Within GGA-PBE, Sr2TiSnO6 (P4/mbm) is found to have a theoretical density of 5.608 g/cm^3, an avg. NN distance rNN of 2.128 angstrom, a lattice constant a of 5.652 angstrom, a lattice parameter c of 8.118 angstrom and a mean Ti-site bond distance (CN = 6) of 1.986 angstrom.